Calculated properties

Formula  Symmetry  Case  Functional  Remark  Result
gas-phase dissociative electron attachment e⁻ + C3H8 → iPr + H⁻  -  parent molecule: propane  B2GP-PLYP-D3(BJ)//ωB97X-D3(BJ)  not checked against measurements  thermodynamic threshold energy at 0 K 3.55 eV
Au  No. 225  migration of the O interstitial  RPBE on rescaled r2SCAN geometries  the same calculation in r2SCAN missed its lab check on diffusivities  migration barrier for 3D diffusion without ZPE correction 0.52 eV; ZPE-corrected 3D migration barrier (ZPE from r2SCAN) 0.49 eV
Mo interstitial in a-Nb2O5  -  charge state q = +1, lowest-energy site per supercell, averaged over supercells  r2SCAN meta-GGA  a learned potential made the glass  Mo Bader charge 1.77 e; total spin moment of the cell 1 μB
amorphous InGaZnO4  -  O atom (bonded to 3 In; 3.96 Å from the defect) at interstitial H (charge -1; as a hydroxyl; nearest metals Zn at 2.3 Å, Ga at 2.3 Å, In at 2.6 Å, Ga at 2.7 Å and Ga at 3.2 Å)  r2SCAN meta-GGA  not checked against measurements; a learned potential made the glass; it may ionize in a larger cell; metals trap two of the electrons, and in HSE06 such forms are almost never as stable as charge +1; includes a lasting rearrangement of the glass; without the cell's charged background, about 0.2 eV higher per unit of positive charge; with the core hole its sign may differ  initial-state chemical shift of the O 1s binding energy from its mean in the defect-free film -0.63 eV; initial-state contribution to the O 1s binding energy shift, referenced to the same atom with no defect present -0.11 eV
C2H5(ads) → CH3(ads) + CH2(ads) on Mo3Si(110) with Si termination  -  -  harmonic transition-state theory on r2SCAN+rVV10//rev-vdW-DF2  the same calculation in rev-vdW-DF2 missed its lab check on barriers  200 °C forward rate constant, log10(k/s⁻¹) -8.4; 300 °C forward rate constant, log10(k/s⁻¹) -4.9; 400 °C forward rate constant, log10(k/s⁻¹) -2.3; base-10 logarithm of the per-site reverse rate constant in s⁻¹ at 300 °C and unit coverages -3.3
gas-phase reaction Be(NEt2)2 → BeH(NEt2) + EtN=CHMe  -  -  ωB97M(2)//PBE0-D3(BJ)  not checked against measurements; the saddle lies below the separated products  ΔH‡ (298 K), one step 160.9 kJ/mol
GaN  -  defect pair of an interstitial H atom and interstitial N, charge +1, spin 1/2, about C1 symmetry, nucleus: Ga with 4 N at 1.89 to 1.99 Å, 2.73 Å from the atom with the most spin  PBEsol on HSE06 geometries  the isotropic part lacks core polarization  A_iso(⁶⁹Ga) 82.0 MHz; b(⁶⁹Ga) (axial hf term, A∥ = a + 2b) 15.9 MHz
amorphous In-Ga-Zn-O (In:Ga:Zn = 2:3:1)  -  O atom (bonded to 3 In; 3.62 Å from the defect) at an O vacancy (charge +2; the missing O was bonded to 1 In and 2 Ga; nearest metals In at 2.1 Å, Ga at 2.3 Å, Ga at 2.5 Å, Ga at 2.6 Å and Ga at 3.5 Å)  r2SCAN meta-GGA  not checked against measurements; a learned potential made the glass; without the cell's charged background, about 0.2 eV higher per unit of positive charge; with the core hole its sign may differ  initial-state chemical shift of the O 1s binding energy from its mean in the defect-free film -0.40 eV; initial-state contribution to the O 1s binding energy shift, referenced to the same atom with no defect present 0.03 eV
amorphous Si3N4 with 4.3×10¹⁴ cm⁻² NH2 and 4.3×10¹⁴ cm⁻² NH  -  phenol adsorbed, surface cell area 1.16 nm², p = 10 Pa  transition-state theory on ωB97M-V//r2SCAN+rVV10  not checked against measurements; one patch of a glass that a learned potential made; the slab has a lower form  log10(θ) at adsorption-desorption equilibrium for the intact molecule, 250 °C, reactions ignored -3.8
NiSi  No. 62  F trapped at a vacancy of Si, vacancy creation plus F insertion beside 3 Ni, HF dissociating to supply F and give off H2, removed Si at the pure element's chemical potential  r2SCAN+rVV10 on rescaled r2SCAN geometries  not checked against measurements  heat of solution without zero-point correction 2.64 eV; E_sol incl. r2SCAN ZPE 2.57 eV
amorphous In-Ga-Zn-O (In:Ga:Zn = 3:1:1)  -  metal atom (of those within 4 Å) whose 1s level changes most at an O vacancy (charge +2)  HSE06 on r2SCAN geometries  such values missed their lab check; a learned potential made the glass; some sites include a lasting rearrangement of the glass  zinc-67 quadrupolar coupling magnitude C_Q averaged across 5 sites where the atom is zinc 42.2 MHz; smallest absolute ⁶⁷Zn quadrupole coupling constant C_Q among 5 sites occupied by Zn 23.0 MHz; largest absolute ⁶⁷Zn NQCC (C_Q) of 5 sites with Zn in that position 51.5 MHz; 1σ spread in the magnitude of C_Q(⁶⁷Zn) across 5 Zn sites 11.4 MHz
bare Rh(111)  -  C atom (bonded to 3 F and C) of intact adsorbed CF3COOH, coverage 1.01 per nm²  PBEsol ΔSCF on r2SCAN+rVV10 geometries  not checked against measurements  C 1s core-level shift (CLS) referenced to C with 3 F and one C as neighbors in the free CF3COOH molecule, with the surface's pre-adsorption work function added -2.78 eV
complex formation in water (C7H4O3²⁻ + [In(H2O)6]³⁺ ⇌ [In(C7H5O3)(OH)(H2O)4]⁺ + H2O)  -  ligand, in any protonation state: salicylate  PBE0-D3(BJ)/SMD//B3LYP-D4 with no outer waters  the same calculation in ωB97M-V/SMD missed its lab check; the method's mean absolute error on like measurements is 8.8 log units  log10 of the association constant at 25 °C 30.9
surface reaction CH3CHCH(a) → CH2CHCH(a) + H(a) on the Si termination of hexagonal MoSi2(10-11)  -  -  r2SCAN+rVV10//rev-vdW-DF2  not checked against measurements  energy change of the surface reaction, each species adsorbed on its own -0.12 eV
O vacancy in TiN(001)/m-HfO2(010)/TiN(001)  -  2.2 Å from the outermost atomic plane of the electrode at interface 2, coordinated by 4 Hf and 1 Ti, 9.4×10¹³ cm⁻²  HSE06 hybrid DFT  one site in one model; not checked against measurements  E_form (EF = electrode Fermi level, μ referenced to molecular O2) 5.76 eV; energy change for transferring the O from this site into the electrode in place of an inner N, which shifts towards or into the interface (negative when favourable) 6.13 eV; ΔE_scav for O from this site into a N vacancy already present in the electrode (< 0 favourable) 1.75 eV; segregation energy of this site's O to the nearer interface (negative = segregation favored) -0.03 eV
gas-phase reaction [Mo(OH)4]2 → 2 Mo(OH)4  -  -  a collision-limit estimate on PBE0-D3(BJ)  not checked against measurements; a ground state's spin is unsure  upper limit of log10 k∞ (k∞ in s⁻¹) at 200 °C 1.5; upper limit of log10 k∞ (k∞ in s⁻¹) at 300 °C 4.8; upper limit of log10 k∞ (k∞ in s⁻¹) at 400 °C 7.1
oxygen vacancy in amorphous indium–gallium–zinc oxide (In:Ga:Zn atomic ratio 3:2:1)  -  number of atoms: 174, sample index: 1  HISS + transition-state theory with r2SCAN prefactors  a learned potential made the glass; not checked against measurements; the highest saddle's energy is only estimated  Ea of defect diffusion in charge state +2, 100–400 °C 1.85 eV; lg(D0 / cm² s⁻¹), charge state +2, Arrhenius fit over 100–400 °C 0.0
adsorbed Si(CH3)3(OC(CF3)(CHC(CF3)(O))) on ruthenium (0001)  -  -  rev-vdW-DF2  -  maximum C-F bond length within the adsorbate 1.37 Å
second reaction intermediate for Si–N bond cleavage by HF in the silicon nitride cluster model Si(NH2)F2-NH2 in aqueous solution  -  3 further explicit waters, etchant at 1 mol/L, associative path; at this point: adduct  ωB97M-V/SMD//B3LYP-D4  -  Si–N(leaving group) Wiberg bond index 0.76; central Si atomic charge (IAO) 1.92 e; charge of the departing N atom in the intrinsic atomic orbital basis -1.02 e; WBI(Si–O, new bond) 0.72
Co(0001) with 4.8 I per nm² on its terrace  -  etch step *CoI + *I → CoI2(g) (the Co is an adatom, and takes I from the terrace), 0.84 nm² cell  r2SCAN+rVV10  not checked against measurements; another form of the site takes a further ligand with no barrier; other bonds change too; the open-shell product is less sure  effective activation energy Ea,eff (largest uphill climb from any state to a later one, desorption included) 3.09 eV
hexagonal La2O3  -  B replacing O, 1a site coordinated by 6 La and 6 O, average neighbour distance 2.94 Å, with elemental reservoirs  HSE06 hybrid DFT  not checked against measurements  formation energy at the VBM for charge state +3 -2.50 eV; formation energy at the VBM for charge state +1 4.59 eV; formation energy at the VBM for charge state -1 12.19 eV; formation energy at the VBM for charge state -2 16.41 eV; formation energy at the VBM for charge state -3 21.10 eV
α-cristobalite SiO2(101) surface with 4.9 F atoms per nm²  -  surface Si atom (bonded to F and 3 O, and to N of the adsorbate; 1.2 Å below the adsorbate-free surface's top heavy atom) beside intact adsorbed HNMe2, 0.61 nm⁻² coverage  r2SCAN+rVV10  -  length of the Si–F bond 1.61 Å; shortest Si-O bond distance 1.64 Å; d_max(Si–O) 1.70 Å; Si–N bond length to the adsorbate 2.07 Å
the reaction Al(CH3)* + H* → Al* + CH4* on Mo(111)  -  -  optB88-vdW//rev-vdW-DF2  this method puts whole depositions too far uphill  energy change of the surface reaction, each species adsorbed on its own 0.12 eV
gaseous SiCl3(StBu)⁻  -  doublet, in loosely held pieces, anion of: (tert-butanethiolato)trichlorosilane  ωB97X-D3(BJ)  -  distance between the closest pair of silicon and chlorine atoms 2.095 Å; d(Si–S) 1.976 Å
dissociative electron ionisation of an isolated BBr2 molecule giving neutral BBr, Br⁺ and 2 outgoing electrons  -  -  ωB97M-V//ωB97X-D3(BJ)  not checked against measurements  thermodynamic threshold energy at 0 K 14.33 eV
substitutional Cl on one Si site 4.1 Å below the Si-terminated NbSi2(10-12) surface  -  -  rev-vdW-DF2  this method missed its lab check on pure metals  substitution energy of Cl for Si (Cl referenced to gas-phase HCl minus ½ H2, Si to solid Si) 2.63 eV
gas-phase reaction Mo(NtBu)2(NMe2)2 + NH3 → Mo(NtBu)2(NH2)(NMe2) + HNMe2  -  -  r2SCAN-D4//PBE0-D3(BJ)  not checked against measurements  reaction enthalpy at 298 K 16.1 kJ/mol
H3PO4-mediated Ge–O cleavage of Ge(OH)3-OSi(OH)3 in water (cluster model for the oxide of SiGe)  -  3 additional explicit H₂O, etchant at 1 mol L⁻¹, associative reaction path  r2SCAN-D4/SMD//B3LYP-D4  this method missed its lab check; the change with temperature is unreliable  log10(k_Eyring/s⁻¹) per bond at 80 °C with 1 mol/L etchant 6.5; log10(k_Eyring/s⁻¹) per bond at 160 °C with 1 mol/L etchant 5.4
the (11-22)[1-100] symmetric tilt grain boundary in hcp Ti  -  -  r2SCAN meta-GGA  r2SCAN puts another bulk phase lower; may depend on the cell's size; the boundary is a wide layer  shortest Ti-Ti distance 2.74 Å
gaseous SiMe3Cl  -  name: chlorotrimethylsilane  ωB97X-D3(BJ)  -  central atom–ligand distance d(Si–C) 1.861 Å; d(Si–Cl) 2.079 Å; angle subtended at Si by two C atoms 112 deg; angle C-Si-Cl 107 deg
isolated O atom on a single WSe2 layer  -  -  r2SCAN+rVV10  the saddle lies beneath the surface  shortest distance to an W atom at the transition state of the lowest-barrier hop 1.94 Å; transition-state height above the clean surface's topmost atom, for the lowest-barrier hop -2.49 Å; Bader charge in the transition state (TS) of the easiest hop -1.05 e; unsigned Hirshfeld spin moment of the adatom in the transition state for the easiest hop 0.00 μB
gaseous SiCl(OMe)2  -  name: chlorodimethoxosilicon  ωB97M-V//ωB97X-D3(BJ)  -  energy change of the cation on relaxation from the neutral geometry -1.54 eV; energy change of the anion on relaxation from the neutral geometry -1.07 eV